Simulation summary

- gaseous GeH2I⁻, singlet, anion of: iodogermyl radical: ωB97X-D3(BJ) ZPE 0.373 eV
- amorphous In-Ga mixed oxide with a molar In-to-Ga ratio of 2:1, O atom (bonded to 2 In and 1 Ga; 3.57 Å from the defect) at interstitial H (charge +1; as a hydroxyl; nearest metals Ga at 2.4 Å, In at 2.4 Å, Ga at 2.6 Å, Ga at 2.6 Å and In at 2.8 Å): r2SCAN meta-GGA (remark: such values missed their lab check; a learned potential made the glass; includes a lasting rearrangement of the glass) ¹⁷O quadrupole coupling constant (C_Q) 4.95 MHz, η<sub>Q</sub> 0.25
- OH⁻-induced splitting of the Si–N bond of the water-solvated silicon nitride cluster Si(OH)<sub>3</sub>-NH<sub>2</sub>, no further explicit waters, etchant at 1 mol/L, associative path: LC-ωPBE-D3(BJ)/SMD//B3LYP-D4 (remark: this method missed its lab check; the change with temperature is unreliable; with so few waters the separated reactants lie too high, so the etchant seems too reactive; ωB97M-V's Si-N barriers are far below those from measured etch rates) log10 of the reaction rate per bond in 1/s from the Eyring equation at 80 °C with 1 M etchant -0.4
- Mo(110) with 3.6×10¹⁴ F/cm² on its terrace, etch step *MoOF3 + *F → MoOF4(g) (the Mo is an adatom, and takes F from the terrace), in-plane supercell area: 1.12 nm2: r2SCAN+rVV10 (remark: other bonds change too; the saddle may be that of another motion) Bader charge on the reacting F atom in the transition state -0.63 e
- gallium arsenide (space group F-43m), twin lamella three spacings thick on (111), both interfaces combined: PBEsol on r2SCAN geometries electron potential-energy step across the fault, towards the cation face -0.003 eV
- K2Hg7 (space group P-3m1), r2SCAN structure: DFT (PBEsol) ρ₀λ product along a (constant mean free path approximation) 23.3 ×10⁻¹⁶ Ω m², ρλ along the c axis at constant λ 24.2 ×10⁻¹⁶ Ω m², product of bulk resistivity and electron mean free path ρ<sub>0λ</sub> (constant λ, conductivity averaged over directions) 23.6 ×10⁻¹⁶ Ω m²
- Cu (space group Fm-3m), cleavage through a sheet of interstitial H in the (111) plane, 36.17 H per nm² or 2 per primitive cell of the plane, neutral cell, cut between atomic planes 2.06 Å apart: r2SCAN+rVV10 on r2SCAN geometries (remark: not checked against measurements; the guests by themselves already part the crystal) relaxed cleavage energy (sum over both faces) 0.434 J/m^2
- gas-phase ion-pair formation e⁻ + Ge(hmds) → Ge⁻ + hmds⁺ (rearranged) + e⁻, hmds: bis(trimethylsilyl)amido: r2SCAN-D4//ωB97X-D3(BJ) (remark: not checked against measurements) thermochemical reaction threshold ΔE(0 K) 8.01 eV
- PH(a) → H(a) + P(a) dissociation step on the Co/Si-terminated CoSi(100) facet: RPBE//rev-vdW-DF2 (remark: not checked against measurements) reaction energy E<sub>rxn</sub>, non-interacting separate adsorbates -0.10 eV
- Si(100)-(2×1) with H-Si-Si-H surface dimers (one H per dimer atom), reaction GeCl4 → GeCl3* + Cl* (opening one of the surface's Si-Si bonds), 1.18 nm² periodic slab model: ωB97M-V//r2SCAN+rVV10 (remark: r2SCAN+rVV10 missed its lab check on barriers; from a constrained structure, not a true saddle) energy barrier with respect to the adsorbed state 1.81 eV, E<sub>TS</sub> relative to the separated reactants 1.37 eV
- InGaZnO4 (space group P2/m), Zn on Ga's site next to Zn on Ga's site, Ga and Zn ordered in rows, charge -1, spin 1/2, about Cs symmetry, nucleus: Zn with 4 O at 1.96 to 2.04 Å, part of the defect, 2.04 Å from the atom with the most spin, mean of 2 alike: HSE06 hybrid DFT (remark: the isotropic part lacks core polarization) smallest-magnitude principal value of the ⁶⁷Zn hyperfine tensor -12.1 MHz, middle ⁶⁷Zn A-tensor principal value (ordered by magnitude) -12.5 MHz, ⁶⁷Zn A-tensor principal value (largest by magnitude) -14.0 MHz
- hydroxylated MgO(111) substrate with 13.1 × 10¹⁴ bridging OH groups/cm², Mo atom (in ClMoO2; bonded to 2 O and Cl, and to 3 O of the surface) of the adsorbed product of the step O-H* + MoO2Cl2 → O-MoO2Cl* + HCl, adsorbate coverage of 1.09 per nm²: r2SCAN on r2SCAN+rVV10 geometries (remark: the product may have lower forms; less sure, as electrons probably drifted into a level that the hole pulls down) Bader charge of Mo with the core hole (hole charge included) 2.33 e, Bader electrons gained by the adsorbate upon core-hole creation (overestimates the charge transfer) 0.54
- polar orthorhombic (Pca21) Hf0.5Zr0.5O2 with Ba on 3.12% of the cation sites and compensating vacancies on 1.56% of the O sites, (111) film at +2% biaxial strain, one quasi-random Zr16Hf15BaO63 cell, single domain, axis 1 the long one and 3 along the polarization as counted from fluorite: r2SCAN meta-GGA (remark: not checked against measurements) e<sub>33</sub> -1.51 C/m2, e<sub>31</sub> -3.07 C/m2, e<sub>32</sub> -2.07 C/m2, e<sub>15</sub> -0.58 C/m2, e<sub>24</sub> 0.51 C/m2
- reactant complex of the gas-phase oxidative addition RhCp(CO) + CH3OH → RhH(CH3O)Cp(CO), 2S+1 = 1: PBE0-D3(BJ)//ωB97X-D3(BJ) (remark: not checked against measurements) H<sub>rel</sub> (298 K, separated reactants as zero) -80.5 kJ/mol
- gaseous TiCl2(OH)2⁺, doublet, cation of: dichlorodihydroxotitanium: ωB97X-D3(BJ) Ti–Cl interatomic distance (central atom to ligand) 2.274 angstrom, Ti–O interatomic distance (central atom to ligand) 1.713 angstrom, Cl–Ti–Cl angle 71 °, angle between the Ti–Cl and Ti–O bonds 115 °, O–Ti–O angle 117 °
- gaseous RhHI2: PBE0-D3(BJ) (remark: a ground state's spin is unsure) dipole moment of the molecule, μ 2.08 D, E(HOMO) -6.95 eV, calculated HOMO-LUMO energy gap 2.89 eV, zero-point vibrational energy 22.9 kJ/mol, S°(298 K) 345 J/(mol K), ω of the strongest IR band (harmonic) 2306 cm-1
- gaseous ZrF(OH)3, name: fluorotrihydroxozirconium: CCSD(T)//ωB97X-D3(BJ) (remark: not checked against measurements) vertical ionization energy 11.63 eV, adiabatic IP 10.97 eV
- amorphous Si3N4 with 4.3 NH2 and 4.3 NH per nm², reaction N-H* + MoCl5 → N-MoCl4* + HCl at a full inhibitor layer of octylphosphonic acid (bound by OctPO3H2 + NH2* → PC8H18O3* + NH3; 4.3 per nm²), 1.16 nm² cell, gas at 10 Pa: transition-state theory on HSE06-D3(BJ)//r2SCAN+rVV10 (remark: not checked against measurements; from a constrained structure, not a true saddle; its edge-sharing tetrahedra may be unusually reactive; one patch of a glass that a learned potential made; other bonds change too; the final products' energy is unknown; the slab has a lower form; with estimated vibrations) log10 of the net turnover frequency in s⁻¹ at 250 °C, neglecting competing reactions -40.8, log10 of the net turnover frequency in s⁻¹ at 400 °C, neglecting competing reactions -32.1, log10 of the net turnover frequency in s⁻¹ at 550 °C, neglecting competing reactions -26.6
- Ruddlesden-Popper phase Ba<sub>2</sub>TiO<sub>4</sub>, stress-free, space group Cmcm, the ideal Ruddlesden-Popper cell's axes a ≤ b: PBEsol on r2SCAN+rVV10 geometries (remark: not checked against measurements; functionals give different space groups) average Born effective charge of Ba along the a axis 2.69 e, avg. Ba Born effective charge (BEC, bb component) 2.69 e, average dynamical effective charge of barium in the c direction 2.88 e, average Born effective charge of Ti along the a axis 6.45 e, avg. Ti Born effective charge (BEC, bb component) 6.45 e, average dynamical effective charge of titanium in the c direction 4.93 e
- CH* on Co(0001), periodic surface cell of 0.85 square nanometres: rev-vdW-DF2 Φ at 1.2 adsorbates per nm² 5.04 eV, mean atoms-in-molecules (Bader) net charge per adsorbate at 1.2 per square nanometre -0.51 e, Φ at 4.7 adsorbates per nm² 4.61 eV, mean atoms-in-molecules (Bader) net charge per adsorbate at 4.7 per square nanometre -0.48 e, Φ at 7.1 adsorbates per nm² 4.38 eV, mean atoms-in-molecules (Bader) net charge per adsorbate at 7.1 per square nanometre -0.47 e
- Ga adatom on substrate-free graphene with a V<sub>2</sub> (divacancy) defect, at its adsorption site: r2SCAN+rVV10 Bader charge on the Ga atom 0.59 e, shortest gallium–carbon distance 2.41 angstrom
- aqueous Si(OH)F<sub>2</sub>-H + HF<sub>2</sub>⁻ reaction (Si-H bond broken), extra explicit waters: 3, etchant: 1 M, mechanism: associative, path: alternative to the lowest found: PBE0-D3(BJ)/SMD//B3LYP-D4 (remark: this method missed its lab check) effective activation Gibbs energy at 25 °C (maximum rise above the lowest preceding minimum, reactants included) 49.2 kJ/mol
- gas-phase dissociation Si(iPr)F2⁻ → SiF2 + iPr⁻: ωB97M-V//ωB97X-D3(BJ) (remark: not checked against measurements) ΔE of dissociation at 0 K 3.38 eV
- Pt_Ir defect 0.6 Å beneath the Si-terminated (011) surface of IrSi, indices refer to a cell with b < a < c: RPBE on rescaled rev-vdW-DF2 geometries (remark: the same calculation in rev-vdW-DF2 missed its lab check on pure metals) Pt_Ir defect formation energy with chemical potentials from solid Pt and solid Ir -0.41 eV, segregation energy relative to the equivalent site 3.5 Å below the surface (negative if this site is favored) -0.13 eV